We ran GGA-PBE on the (100) surface of MgHg2Zn3O6 in C2 (5.1 Å film) (remark: doubtful: it includes the strain energy of another functional's geometry) and found that its E_surf is 0.55 J m⁻².

We ran PET-OMat-S (machine-learned potential) on tetragonal CoFe2Mn (110) in P4mm (4.0 Å thick layer) and found that its E_surf is 2.45 J m⁻².

When the (0001) surface of Ti in P6/mmm (9.3 Å film) is calculated with GGA-PBE, the E_surf is 1.87 J m⁻². When Ti (P63/mmc) is measured, the mean surface energy is 1.7 J/m².

We ran LDA on the (001) surface of CaBi2 in Cmcm (6.8 Å film) (remark: doubtful: it includes the strain energy of another functional's geometry) and found that its E_surf is 0.81 J m⁻².

We ran SevenNet-l3i5 (machine-learned potential) on orthorhombic ordered Zr0.2Ti0.8N (001) in Immm (22.7 Å thick layer) and found that its E_surf is 2.54 J m⁻².

We ran GGA-PBE on tetragonal ordered Cs0.6K0.4Cl (110) in P4/mmm (8.6 Å thick layer) and found that its E_surf is 0.14 J m⁻².

We ran GGA-PBEsol on the (111) surface of fluorite-type CoSi2 in Fm-3m (12.4 Å film) (remark: doubtful: it includes the strain energy of another functional's geometry) and found that its E_surf is 1.68 J m⁻².

When the (110) surface of HfTiO4 in Pmc21 (7.1 Å film) is calculated with GGA-PBEsol, the E_surf is 0.48 J m⁻².